We ran DFT (PBEsol) on triclinic Zn₂HgMg₃S₂Se₄ [P1] and found that its isotropic shear modulus μ (Hill approximation) is 19.07 GPa, its polycrystalline Young's modulus (Hill) is 51.40 GPa, its maximum phonon frequency at Γ (simulation cell) is 338.1 cm^-1, its E_mix (ref. Mg₂ZnSSe₂ and Hg₂ZnSSe₂, both Imm2) is 1.016 meV per atom, its ν_VRH is 0.348 and its v_L (polycrystal) is 4.247 km s⁻¹.
When Nb6RuSn [Pm-3] is calculated with PET-MAD-S 1.6 (machine-learned potential), the isotropic shear modulus μ (Hill approximation) is 51.81 GPa, the polycrystalline Young's modulus (Hill) is 139.2 GPa, the elastic constant C11 is 243.6 GPa, the elastic constant C12 is 101.2 GPa, the elastic constant C44 is 41.77 GPa and the ν_VRH is 0.344.
We ran MACE-MPA-0 (machine-learned potential) on orthorhombic lanthanum lutetium selenide (LaLuSe₃) [Pnma] and found that its isotropic shear modulus μ (Hill approximation) is 25.14 GPa, its polycrystalline Young's modulus (Hill) is 65.44 GPa, its ν_VRH is 0.302, its v_L (polycrystal) is 3.652 km s⁻¹, its isotropic aggregate V_S is 1.946 km s⁻¹ and its θ_D from elastic constants is 214.3 K.
We ran PET-OMat-S (machine-learned potential) on Ca6Cu2AuBi3 [Immm] and found that its isotropic shear modulus μ (Hill approximation) is 20.19 GPa, its polycrystalline Young's modulus (Hill) is 51.11 GPa, its maximum phonon frequency at Γ (simulation cell) is 178.9 cm^-1, its E_mix (ref. Ca₂AuBi and Ca₂CuBi, both Fm-3m) is 0.721 meV per atom, its ν_VRH is 0.266 and its v_L (polycrystal) is 3.240 km s⁻¹.